Calculated properties

According to HSE06 ΔSCF on r2SCAN+rVV10 geometries, a surface Zr atom (bonded to 6 O, and to P of the adsorbate; 1.1 Å below the adsorbate-free surface's top heavy atom) beside intact adsorbed PH3 on clean monoclinic ZrO2(-111) surface (coverage 0.75 × 10¹⁴ cm⁻²) (remark: its lab check passed, but had no case like this; its calibration, in a metal, may not carry over; less sure for a transition metal in a compound) has a Zr 3d5/2 core ionization energy (relative to the vacuum level of the surface with no adsorbate, calibrated using one experimental peak) of 186.89 eV.